DFT results

hydroxylated monoclinic ZrO2(-111), with 4.5 bridging OH per nm², C atom (in C4H12NSi; bonded to 2 H, N and C; one of 2 alike) of the adsorbed product of the step O-H* + SiH2(NEt2)2 → O-SiH2(NEt2)* + HNEt2, coverage 0.75 per nm² / r2SCAN on r2SCAN+rVV10 geometries (remark: the product may have lower forms) / Q_Bader of C (ground state) 0.37 e / C Bader charge (core-hole state, incl. hole charge) -0.76 e / increase in the adsorbate's Bader electron population with the core hole (an overestimate of the charge transfer) 0.12